Ta<sub>2</sub>NbWMo<sub>2</sub>N<sub>4</sub> [Amm2] by DFT-PBEsol -> heat of formation -0.9 eV per atom
SrCu2As2 [C2/m], no spin by DFT-r2SCAN -> heat of formation -0.6 eV per atom
2H-NaTaS<sub>2</sub> by DFT-r2SCAN -> heat of formation -1.4 eV per atom
Ta2OF4 [Im-3m] by DFT-r2SCAN -> heat of formation -2.8 eV per atom
InSiAsO<sub>6</sub> [P-31c] by DFT-HSE06 -> heat of formation -1.9 eV per atom
niobium vanadium oxide Nb<sub>3</sub>V<sub>5</sub>O<sub>20</sub> [P4] by r²SCAN+U -> heat of formation -2.6 eV per atom
KBa<sub>3</sub>Hf<sub>2</sub>Nb<sub>2</sub>O<sub>12</sub> [R-3m] by r²SCAN+rVV10 -> heat of formation -3.4 eV per atom
bismuth tin sulfide Bi<sub>2</sub>SnS<sub>4</sub> [Pnma] by DFT-r2SCAN -> heat of formation -0.4 eV per atom
zirconium aluminum nitride Zr<sub>3</sub>AlN [Cmcm] by DFT-r2SCAN -> heat of formation -1.1 eV per atom
Chevrel-phase MgMo<sub>3</sub>Se<sub>4</sub> [P-1] by DFT-r2SCAN -> heat of formation -0.8 eV per atom
copper nickel tin oxide Cu<sub>2</sub>NiSnO<sub>4</sub> [P2/m] by r²SCAN+U -> heat of formation -1.2 eV per atom
CaTi2O5 [Pmmn] by DFT-r2SCAN -> heat of formation -3.4 eV per atom
SbP [R3m] by r²SCAN+rVV10 -> heat of formation 0.1 eV per atom
hafnium vanadium boride Hf<sub>3</sub>VB<sub>8</sub> [P6/mmm] by DFT (LDA) -> heat of formation -1.0 eV per atom
osmium platinum phosphide OsPtP<sub>4</sub> [P2<sub>1</sub>] by DFT-r2SCAN -> heat of formation -0.6 eV per atom
titanium carbide Ti<sub>2</sub>C [R-3m] by vdW-DF3-opt2 -> heat of formation -0.7 eV per atom